First-principles data

formula  symmetry  case  functional  substitution energy E_sub [eV]
Sc4C3  I-43d  arsenic at the carbon position (AsC), 1-in-12 replacement  DFT (r2SCAN)  0.1